According to PBEsol+DMFT, CsFeF3 (Pm-3m, #221) has a largest long-lived d-shell local moment in the paramagnetic state of 3.925 μB and a maximum equal-time d-shell moment of 3.935 μB.
According to HSEsol, Sb incorporated on the Co sublattice (Sb_Co) in cubic Laves phase TaCo2 (substituted fraction x = 1/16) has a DOS near EF (about ±0.4 eV) of 0.452 states/eV per atom, a spin polarization near EF of 14.80 %, a total magnetization of the cell of 33.85 μB and a maximum local spin moment of 2.290 μB.
According to HSE06, Pb8Mg2Te5SSe4 (Amm2, #38) has an E_form of -0.6 eV per atom.
At the r2SCAN+SOC level, Al substituting for Pt in Rh2Pt (P-3m1) (1 in 9) shows a DOS near EF (about ±0.4 eV) of 1.298 states/eV per atom.
At the GFN1-xTB (tight binding) level, neutral interstitial Ru (Ru_i) in Ru (36-atom cell, μi = μi(pure element)) shows a ΔEf of 7.3 eV.
According to PBEsol+DMFT, Nb incorporated on the Se sublattice (Nb_Se) in CuSeO4 (C2/c, #15) (substituted fraction x = 1/6) has a largest long-lived d-shell local moment in the paramagnetic state of 0.853 μB and a maximum equal-time d-shell moment of 0.940 μB.
According to r²SCAN, Ba2NiTe4O10Cl2 (P-1, #2) has a calculated widest band gap in the vicinity of the Fermi level of 2.550 eV and a calculated E_LUMO − E_HOMO of 2.550 eV.
According to HSE12, ordered Zr0.75Ti0.25Se2 (P-3m1, #164) has a calculated Eg of 0.9 eV.
According to HISS, the NH4At (110) surface (P-43m, #215) (12.3 Å thick layer) has an ionization energy of 5.7 eV.
At the PET-OMat-S (machine-learned potential) level, ScHfIrPd (F-43m, #216) shows a longitudinal acoustic velocity (polycrystalline average) of 4.152 km s⁻¹, a vt (polycrystal) of 1.813 km s⁻¹ and a θD from elastic constants of 233.8 K.
According to r²SCAN, the neutral Sc vacancy (V_Sc) in ScIr2In (P4/mmm, #123) (32 atoms per supercell) has a DOS near EF (about ±0.4 eV) of 0.381 states/eV per atom.
According to SCAN, Cd incorporated on the Ir sublattice (Cd_Ir) in rutile-type IrO2 (substituted fraction x = 1/8) (remark: doubtful: it includes the strain energy of another functional's geometry) has a substitutional energy of 0.9 eV.